First-principles data

| Crystal | Symmetry | System | Functional | Remark | Result |
|---|---|---|---|---|---|
| Ag2Cu3F8 | C2/m | (110) surface, 5.1 Å film | r2SCAN | - | maximum site-projected spin moment 0.763 μB |
| tetragonal As1 Mn1 O1 Zn1 | #129 | - | r²SCAN+rVV10 | - | maximum site-projected spin moment 3.869 μB |
| monoclinic Nb3 Ni5 Sb5 | #5 | neutral Ni_Nb center (site 2 of 2), cell size N_atoms = 26 | PBEsol+SOC | - | maximum site-projected spin moment 0.353 μB; highest atom-resolved orbital moment m_L in absolute value 0.042 μB |
| monoclinic Cr2 Hf1 N5 Zr2 | #12 | (001) facet, thickness t = 9.8 Å | PBEsol | doubtful: the result may have an error that comes from the set-up or the analysis | maximum site-projected spin moment 2.229 μB |
| FeTi2O5 | Cmcm | - | r²SCAN+rVV10 | - | maximum site-projected spin moment 3.545 μB |
| cubic Ag1 Co4 Mn1 Se8 | #216 | - | sX-LDA | - | maximum site-projected spin moment 4.553 μB |
| monoclinic Ca1 Cl4 Mn1 | #10 | - | r²SCAN+rVV10 | - | maximum site-projected spin moment 4.581 μB |
| cubic Ir1 Mn1 Sn1 Ti1 | #216 | (110) facet, thickness t = 4.4 Å | PBEsol | doubtful | maximum site-projected spin moment 2.913 μB |
| CaMn2SnO6 | R3 | - | r²SCAN+rVV10 | - | maximum site-projected spin moment 4.065 μB |
| hexagonal Bi2 Ge3 O9 | #176 | W_Bi center, on 1 of 4 sublattice sites | HSE06 | doubtful: two programs disagree under PBEsol | maximum site-projected spin moment 1.563 μB |
| trigonal potassium hexafluoroiridate(IV) (K₂IrF₆) | #164 | - | r²SCAN+D3(BJ) | - | maximum site-projected spin moment 0.602 μB |
| monoclinic europous iodide (EuI₂) | #14 | (001) facet, thickness t = 7.7 Å | HISS | - | maximum site-projected spin moment 6.984 μB |
| hexagonal Rb1 Te1 | #189 | neutral V_Rb center (site 1 of 2), cell size N_atoms = 36 | HISS | - | maximum site-projected spin moment 0.109 μB |
| hexagonal Al5 Mn1 | #189 | (10-10) facet, thickness t = 4.0 Å | r²SCAN+SOC | - | maximum site-projected spin moment 3.444 μB; highest atom-resolved orbital moment m_L in absolute value 0.014 μB |
| trigonal potassium chromium disulfide (KCrS₂) | #164 | (10-10) facet, thickness t = 12.4 Å | LDA | - | maximum site-projected spin moment 2.934 μB |
| trigonal F6 Mo1 Na2 | #162 | - | MVS | - | maximum site-projected spin moment 1.747 μB |